Simulation summary

Q: What does DFT (r2SCAN) give for Ba1 Se4 Tb2 (space group Pnma, #62)?
A: The density is 6.24 g cm⁻³ and the energy relative to the most stable decomposition products is -62 meV/atom.

Q: What does r2SCAN+rVV10 give for Be1 O7 S2 (space group P4̄2₁m, #113)?
A: The exfoliation energy (E_exf) is 13.3 meV Å⁻² and the exfoliation energy without dispersion correction is 2.9 meV Å⁻².

Task: estimate the DFT (r2SCAN) result for the (0001) surface plane of Co1 Pd1 (space group R3̄m, #166) (slab: large).
Answer: energy of oxygen adsorption with the regularized-restored SCAN (r²SCAN) functional 1.79 eV

Task: estimate the DFT (r2SCAN) result for Ge2 Te1 Y3 (space group Pmmn, #59).
Answer: magnetization M 0.00 Bohr magnetons per atom